Calculated properties

RPBE//rev-vdW-DF2 run on CH3NC(CH3)NC on Cu(111) (remark: the same calculation in rev-vdW-DF2 missed its lab check) finished: formation energy (against CH4(g), NH3(g) and H2(g)) = 7.39 eV